Simulation summary

monoclinic ordered GaTe0.375Se0.625 [Cm] by r2SCAN+rVV10 → mean electron mass 0.15 electron masses
tetragonal Ti2MoCu (110) surface [P4/mmm], film 6.7 angstroms in thickness by PET-MAD-S 1.6 (machine-learned potential) → surface energy 2.36 J/m²
tetragonal Ta4Ir (100) surface [I4/m], film 3.6 angstroms in thickness by PET-MAD-S 1.6 (machine-learned potential) → surface energy 2.70 J/m²
monoclinic Au8Zn2Sn [C2/m] by mBEEF (remark: doubtful: it includes the strain energy of another functional's geometry) → energy of formation -0.14 eV per atom